1. Zr2RuZn [P4/mmm]: r2SCAN average Bader volume of Zr 14.6 Å3, average Bader volume of Ru 22.7 Å3, average Bader volume of Zn 19.5 Å3
2. Ti8AgZn3 [P4/mmm]: r2SCAN CIELAB lightness L* 82, a* value 0.00, CIELAB yellow-blue coordinate b* 4, CIELAB chroma C* 4
3. Ba2CaCu4O8 [Cmmm]: r2SCAN 5d-projected local density of states at the Fermi level per eV per barium atom 0.015, 3d-projected local density of states at the Fermi level per eV per calcium atom 0.007, 3d-projected local density of states at the Fermi level per eV per copper atom 0.37, 2p-projected local density of states at the Fermi level per eV per oxygen atom 0.19
4. Ba2NpSbS6 [P4/mmm]: r2SCAN+rVV10 mean atomic volume 27.1 Å³/atom
5. SrPdO3 [P6_3mc]: r2SCAN shifted to the HSE06 gap photon energy at which the direct absorption coefficient reaches 1 μm⁻¹ 3.88 eV, calculated absorption edge offset above Eg 0.60 eV, photon energy at which the direct absorption coefficient reaches 10 μm⁻¹ 4.00 eV, linear absorption coefficient (direct transitions, 589 nm) 0.00 per μm, ideal solar cell efficiency for a 0.5 μm thick absorber with direct absorption only 0.3 %
6. La2SnAs [Cmcm]: r2SCAN+rVV10 single-crystal elastic constant C11 104 GPa, single-crystal elastic constant C12 38.5 GPa, single-crystal elastic constant C13 57.3 GPa, single-crystal elastic constant C22 127 GPa, single-crystal elastic constant C23 27.0 GPa, single-crystal elastic constant C33 107 GPa
7. PbPd(IO3)4 [P1]: r2SCAN single-crystal elastic constant C44 25.4 GPa, single-crystal elastic constant C55 14.3 GPa, single-crystal elastic constant C66 10.9 GPa, single-crystal elastic constant C14 3.0 GPa, single-crystal elastic constant C15 3.1 GPa, single-crystal elastic constant C16 -0.2 GPa
8. Rh3Ir2Pt3 [Immm]: r2SCAN bare conduction-electron plasma energy Ep 7.32 eV, smallest principal value of unscreened ħω_p 6.75 eV, plasmonic figure of merit −ε′/ε″ at 633 nm 1.1, fraction of incident sunlight absorbed by an opaque specimen 18 %, visible transmittance T_vis at a film thickness of 10 nm 12 %, hyperbolic bandwidth 0.00 eV
9. MgCr4O8 [R-3m]: r2SCAN+U average Bader charge of Mg 1.76 e, average Bader charge of Cr 1.95 e, average Bader charge of O -1.20 e
10. Y3RhAl3Sn2 [P-62m]: r2SCAN ε1 at 633 nm 9.9, imaginary part of the dielectric function at 633 nm 19
11. Fe6AlSi [P4/mmm]: r2SCAN single-crystal elastic constant C11 196 GPa, single-crystal elastic constant C12 150 GPa, single-crystal elastic constant C13 145 GPa, single-crystal elastic constant C33 207 GPa, single-crystal elastic constant C44 128 GPa, single-crystal elastic constant C66 133 GPa
12. SrNi5As3 [Cmcm]: r2SCAN interband ε2 at 0.5 eV 65, interband ε2 at 0.75 eV 38, interband ε2 at 1 eV 35, interband ε2 at 1.25 eV 29, interband ε2 at 1.5 eV 22, interband ε2 at 2 eV 17
13. NaCo(SO4)2 [C2/m]: r2SCAN+U mean atomic volume 12.1 Å³/atom
14. PuSbOSe2 [P4/nmm]: r2SCAN+rVV10 average Bader volume of Pu 18.8 Å3, average Bader volume of Sb 22.8 Å3, average Bader volume of O 11.5 Å3, average Bader volume of Se 29.2 Å3
15. Na6FeF8 [Immm]: r2SCAN+U ΔEf -2.88 eV/atom
16. SrCa2Ga3 [Cmmm]: r2SCAN ρλ figure of merit along the worst transport axis 14.2 ×10⁻¹⁶ Ω m²